{"compound": "Te2Se", "space_group": "P63mc", "system": "free-standing 2D crystal, 2-layer stack", "method": "LDA", "hole mass (harmonic mean over directions) [m_e]": 1.976}
{"compound": "MgCd2Cl6", "space_group": "C2/m", "system": "free-standing 2D crystal, 2-layer stack", "method": "LDA", "hole mass (harmonic mean over directions) [m_e]": 2.735}
{"compound": "Li2AgAsSe3S", "space_group": "Cm", "method": "HSE06", "hole mass (harmonic mean over directions) [m_e]": 1.181, "energy of mixing from Li2AgAsS4 and Li2AgAsSe4 in the I-42m structure [meV/atom]": 1.334}
{"compound": "SnHgSe2", "space_group": "R3m", "method": "r2SCAN+D3(BJ)", "hole mass (harmonic mean over directions) [m_e]": 0.327}
{"compound": "RhClI2", "space_group": "C2/m", "method": "r2SCAN+D3(BJ)", "hole mass (harmonic mean over directions) [m_e]": 1.537}
{"compound": "SrCaSi", "space_group": "F-43m", "method": "MS-PBEl", "hole mass (harmonic mean over directions) [m_e]": 0.650}
{"compound": "Sr2HfS4", "space_group": "Pbam", "method": "optPBE-vdW", "hole mass (harmonic mean over directions) [m_e]": 0.637}
{"compound": "YAgSe2", "space_group": "P-3m1", "method": "mBEEF", "hole mass (harmonic mean over directions) [m_e]": 0.382}
{"compound": "ZrS2Br2", "space_group": "P-1", "system": "free-standing 2D crystal, 1-layer slab", "method": "r2SCAN+D3(BJ)-ATM", "hole mass (harmonic mean over directions) [m_e]": 6.235}
{"compound": "ordered AuBr0.5I0.5", "space_group": "P42cm", "system": "free-standing 2D crystal, 2-layer stack", "method": "TASK", "hole mass (harmonic mean over directions) [m_e]": 0.469}
{"compound": "ordered K0.5Na0.5C", "space_group": "Pnma", "method": "SCAN+rVV10", "hole mass (harmonic mean over directions) [m_e]": 1.987}
{"compound": "NaBaHgBi", "space_group": "F-43m", "method": "PBEsol", "remark": "doubtful", "hole mass (harmonic mean over directions) [m_e]": 0.190}
{"compound": "LaYO2Te", "space_group": "I4mm", "method": "TASK", "hole mass (harmonic mean over directions) [m_e]": 0.508}
{"compound": "PtSnMoS6", "space_group": "P312", "method": "r2SCAN+rVV10", "remark": "doubtful: the gap is so narrow that the bands may be inverted", "hole mass (harmonic mean over directions) [m_e]": 0.643}
{"compound": "Sn3GeRuP4", "space_group": "P1", "method": "MS-PBEl", "hole mass (harmonic mean over directions) [m_e]": 1.043}
{"compound": "ordered HgAl1.5Ga0.5Se2", "space_group": "Cm", "method": "PBEsol", "remark": "doubtful", "hole mass (harmonic mean over directions) [m_e]": 0.349}
{"compound": "RhAsP", "space_group": "P21", "method": "PBEsol", "hole mass (harmonic mean over directions) [m_e]": 0.490, "shear modulus (Hill average) [GPa]": 99.03, "Young's modulus (Hill average) [GPa]": 248.4, "Poisson's ratio (Hill average)": 0.254, "longitudinal speed of sound in a polycrystal [km/s]": 6.438}
{"compound": "ordered BaS0.2Se0.8", "space_group": "Immm", "method": "GAM", "hole mass (harmonic mean over directions) [m_e]": 0.555}
{"compound": "NiO2", "space_group": "R-3m", "system": "free-standing 2D crystal, 1-layer slab", "method": "rVV10", "hole mass (harmonic mean over directions) [m_e]": 4.145}
{"compound": "Cs2ThI4Br2", "space_group": "I4/mmm", "method": "PBEsol", "remark": "doubtful", "hole mass (harmonic mean over directions) [m_e]": 0.896}
{"compound": "Al2TeSe4", "space_group": "I4/m", "method": "PBEsol", "hole mass (harmonic mean over directions) [m_e]": 0.869, "shear modulus (Hill average) [GPa]": 22.01, "Young's modulus (Hill average) [GPa]": 50.57, "elastic constant C11 [GPa]": 51.57, "elastic constant C12 [GPa]": -4.36}
{"compound": "ordered Mg0.875Hg0.125S0.25Te0.75", "space_group": "Pm", "method": "r2SCAN", "hole mass (harmonic mean over directions) [m_e]": 0.430, "energy of mixing from Mg4STe3 and Hg4STe3 in the R3m structure [meV/atom]": -9.202}
{"compound": "Ba6SbAsCl2Br4", "space_group": "I4/mmm", "method": "GLLB-SC", "hole mass (harmonic mean over directions) [m_e]": 0.399}
{"compound": "ordered Mg0.4Zn0.6S0.2Se0.8", "space_group": "R3m", "method": "r2SCAN+SOC", "hole mass (harmonic mean over directions) [m_e]": 0.412}